First-principles data

[r²SCAN+rVV10] clean Cu(111) surface, reaction [C6H6N]* + Hf(MeCp)2Me2 → Me* + [C6H6N]Hf(MeCp)2Me (Hf(MeCp)2Me2 = dimethylbis(methylcyclopentadienyl)hafnium) at a full inhibitor layer of aniline (bound by aniline → C6H6N* + ½ H2; 5.4 per nm²), less one molecule per cell,, 1.48 nm² cell (remark: a surface atom is drawn up, over an unknown barrier; an inhibitor lifts off the surface, over an unknown barrier; an unconfirmed saddle): QTAIM charge of the reacting Cu atom at the transition state = 0.36 e, QTAIM charge of the reacting N atom at the transition state = -1.23 e, QTAIM charge of the reacting Hf atom at the transition state = 2.09 e, QTAIM charge of the reacting C atom at the transition state = -0.29 e
[optB88-vdW//r²SCAN+rVV10] clean Co(0001) surface, reaction Hf(NMe2)4 → C8H23HfN4* + H* (by C-H scission; Hf(NMe2)4 = tetrakis(dimethylamido)hafnium) at a full inhibitor layer of butanal (bound by butanal → C4H7O* + ½ H2; 6.1 per nm²), less one molecule per cell,, 1.47 nm² cell (remark: not checked against measurements; a product has no bond to the surface, and might desorb; the inhibitors move aside, over an unknown barrier; the reference layer relaxed to a lower form): reaction energy with the products still adsorbed, referenced to the separated reactants = 0.09 eV
[r²SCAN+rVV10] bare TiN(100), reaction C6H4N3* + H2 → benzotriazole + H* at a full inhibitor layer of benzotriazole (bound by benzotriazole → C6H4N3* + ½ H2; 5.0 per nm²), 1.78 nm² cell: H–N separation at the saddle point for the bond that forms = 1.34 Å, interatomic H–H distance at the TS for a bond that breaks = 1.02 Å, shorter of the two scissile nitrogen–titanium bond distances at the transition state = 2.07 Å, longer of the two scissile N–Ti bond lengths in the TS geometry = 2.44 Å, lower limit of the transition-state imaginary frequency = 1171 cm⁻¹, zero-point energy correction to the transition-state energy relative to the separated reactants = 0.09 eV
[transition-state theory on r²SCAN+rVV10] clean Mo(110) surface, reaction [C4H9S]* + Si(NCO)4 → NCO* + [C4H9S]Si(NCO)3 at a full inhibitor layer of butanethiol (bound by BuSH → C4H9S* + ½ H2; 5.9 per nm²), less one molecule per cell,, 1.54 nm² cell, gas at 10 Pa (remark: not checked against measurements; from a constrained structure, not a true saddle; the top may be a constrained point on the way into the layer; with estimated vibrations): log10 of the forward prefactor in s⁻¹ at 250 °C, with the adsorbed state as the initial state = 7.6, log k (base 10, k in s⁻¹) for the surface reaction from the adsorbed state at 250 °C = -2.9